DFT results

r2SCAN+SOC run on (100) Sr₂Ti₂As₂OF₂ surface in No. 139, d_slab = 8.0 Å finished: surface energy σ = 1.12 J m⁻²
r2SCAN+rVV10 run on Fe5Co3 in R-3m, Zn substituting for Fe (next to 5 Co and 3 Fe), 1 in 20 finished: D(E) averaged from about 0.4 eV below to about 0.4 eV above E_F = 0.382 states/eV per atom, spin polarisation of the electronic states near the Fermi level = -26.23 %, net spin magnetic moment per cell = 73.32 μ_B, maximum site-projected spin moment = 3.000 μ_B
DFT (PBEsol) run on (110) ZrPtPdIn surface in No. 216, d_slab = 4.6 Å finished: surface energy σ = 1.44 J m⁻²
OFR2 run on Nb₆Zn₇ in No. 166, In atom occupying a Zn lattice site (InZn) (6-fold site), 1/28 substitution (remark: doubtful: it includes the strain energy of another functional's geometry) finished: substitution energy = 0.35 eV
PET-OMat-S (machine-learned potential) run on Hf4SnC2Se in P-6m2 finished: polycrystalline shear modulus in the Voigt-Reuss-Hill approximation = 92.62 GPa, Young's modulus (Voigt–Reuss–Hill average) = 228.8 GPa, elastic constant C11 = 251.6 GPa, elastic constant C12 = 80.38 GPa, elastic constant C13 = 89.98 GPa, elastic constant C33 = 275.4 GPa
PET-OMAD-S (machine-learned potential) run on (100) AgCu₃ surface in No. 129, d_slab = 8.2 Å finished: surface energy σ = 1.63 J m⁻²
DFT (PBEsol) run on (11-20) ordered InTe₀.₅Se₀.₅ surface in No. 166, d_slab = 4.2 Å finished: D(E) averaged from about 0.2 eV below to about 0.2 eV above E_F = 0.470 states/eV per atom
SOGGA run on PbCd₂HgSe₄ in No. 121 finished: bulk modulus B_0 = 47 GPa
r2SCAN+D3(BJ) run on β-SeO₂ finished: unit cell dimension a = 5.088 Å, lattice constant b = 4.498 Å, unit cell dimension c = 7.425 Å
r2SCAN meta-GGA run on (11-20) Ni₃Fe surface in No. 166, d_slab = 4.9 Å finished: net spin moment = 1.34 μB per atom
DFT (PBEsol) run on (110) NiSbTe surface in No. 198, d_slab = 8.9 Å finished: surface energy σ = 0.80 J m⁻²
SevenNet-l3i5 (machine-learned potential) run on Rb₂CoSe₂ in No. 72, neutral missing Se atom (VSe), 30-atom supercell, referenced to the pure elements (remark: not the ground state) finished: E_f = 1.74 eV